First-principles data

Ba2Ti5O9 in Pmm2 by r²SCAN+U -> b-axis electron effective mass 0.69 m₀, conduction-band effective mass along a 1.3 m₀, electron effective mass along [001] 1.4 m₀
AmTe2O5Br in I4/mmm by r²SCAN+rVV10 -> electron eff. mass (ab plane) 6.0 m₀
Al2(SO4)(OH)3Cl·6H2O in C2/c by r²SCAN+rVV10 -> b-axis electron effective mass 0.50 m₀, electron effective mass at 7° from the c axis 0.51 m₀, electron effective mass m* along a direction tilted 7° from the reciprocal axis a* 0.52 m₀
C9H12ClN in P-1, #2 by r²SCAN+rVV10 -> electron m* at 5° relative to the a–b plane normal 5.7 m₀, electron effective mass at 4° from [1−10] 33 m₀
RbNbOI4 in C2, #5 by r²SCAN+rVV10 -> electron effective mass at 13° from the c axis 0.78 m₀, electron effective mass m* along a direction tilted 13° from the reciprocal axis a* 4.3 m₀, b-axis electron effective mass 5.2 m₀
K2ZnBr4 (potassium tetrabromozincate) in P21, #4 by r²SCAN+rVV10 -> electron effective mass at 8° from the c axis 0.38 m₀, b-axis electron effective mass 0.40 m₀, electron effective mass m* along a direction tilted 8° from the reciprocal axis a* 0.44 m₀
C22H16Cd3N30S6 in P-1, #2 by r²SCAN+rVV10 -> m_e* (5° from [100]) 4.0 m₀, conduction-band effective mass at 5° to the b direction 22 m₀
C12H12Br2CdN2 in C2/c, #15 by r²SCAN+rVV10 -> electron effective mass along [001] 3.7 m₀, conduction-band effective mass along the bc-plane normal 26 m₀
C6H7N3O in C2/c, #15 by r²SCAN+rVV10 -> electron effective mass m* along a direction tilted 6° from the reciprocal axis a* 5.0 m₀, electron effective mass at 6° from the c axis 10 m₀, b-axis electron effective mass 13 m₀
LiPaI4 in C2/m by r²SCAN+rVV10 -> electron effective mass along [001] 0.74 m₀, b-axis electron effective mass 1.7 m₀, conduction-band effective mass along the bc-plane normal 42 m₀
HgMnTc2O8 in P-3m1, #164 by r²SCAN+U+rVV10 -> electron eff. mass (ab plane) 3.6 m₀, electron effective mass along [001] 14 m₀
GdTmCu2O4 in P-3m1, #164 by r²SCAN -> electron eff. mass (ab plane) 0.92 m₀, electron effective mass along [001] 1.8 m₀
C18H12CuN2O2 in P21/c, #14 by r²SCAN+rVV10 -> electron effective mass at 7° from [10−1] 20 m₀, b-axis electron effective mass 28 m₀, electron effective mass at 19° from [101] 35 m₀
KErCl4 in C2/c, #15 by r²SCAN+rVV10 -> electron effective mass at 3° from the c axis 1.4 m₀, electron effective mass m* along a direction tilted 3° from the reciprocal axis a* 8.0 m₀, b-axis electron effective mass 9.0 m₀
Rb2Mo3O10 (rubidium trimolybdate) in C2/c, #15 by r²SCAN -> electron effective mass along [001] 4.7 m₀, b-axis electron effective mass 37 m₀, conduction-band effective mass along the bc-plane normal 43 m₀
Ta2FeRuAs2 in Pm by r²SCAN -> electron m* at 16° relative to the a–b plane normal 0.35 m₀, effective electron mass m*_e (⊥ to that direction) 0.34 m₀